DFT results

PBE predicts that monoclinic Al₄AsPSb₂ [No. 6] (remark: doubtful) has an ε(0) of 12.7.

PBEsol gives Al5PAs4 [I-4] an ε(0) of 11.3.